crystal	symmetry	system	measured	method	remark	result
Ni2In-type barium dihydride	-	-	-	LDA	-	average ε∞ 5.509
orthorhombic Ba2O6ScTa	Pmm2, orthorhombic	-	-	PBEsol	doubtful	average ε∞ 5.141; mean long-wavelength refractive index 2.267
monoclinic AlBN4Y2	Pm, monoclinic	-	-	PBEsol	doubtful	average ε∞ 8.356; mean long-wavelength refractive index 2.891
zincblende germanium carbide	F-43m, cubic	-	-	LDA	-	average ε∞ 7.900; mean long-wavelength refractive index 2.811; birefringence Δn (ne − no) 0.000
wurtzite gallium(III) nitride	P63mc, hexagonal	lattice parameters set to AlN values	unstrained GaN (P63mc): electronic permittivity = 5.35; unstrained GaN (hexagonal, P63mc): refractive index = 2.4	PW91	-	average ε∞ 5.432; mean long-wavelength refractive index 2.331; birefringence Δn (ne − no) 0.021
Mg4S2SeTe	P3m1	-4.5% biaxial strain in the (0001) plane, other dimensions held	-	PBE	doubtful	average ε∞ 4.743; mean long-wavelength refractive index 2.178
zincblende aluminium phosphide	-	-	electronic permittivity = 7.54, refractive index = 2.97 (at the band-gap photon energy)	PBEsol	-	average ε∞ 8.320; mean long-wavelength refractive index 2.885; birefringence Δn (ne − no) 0.000
monoclinic calcium bromide chloride (CaBrCl)	P2/m, monoclinic	+2.4% isotropic strain within the (001) plane	-	PBE	-	average ε∞ 3.031; mean long-wavelength refractive index 1.741